First-principles data

| formula | space group | method | elastic constant C44 [GPa] | Poisson's ratio (Hill average) | longitudinal speed of sound in a polycrystal [km/s] | transverse speed of sound in a polycrystal [km/s] | elastic Debye temperature [K] |
|---|---|---|---|---|---|---|---|
| B2 HfRu | No. 221 | LAK | 90.11 | 0.258 | 5.078 | 2.898 | 369.3 |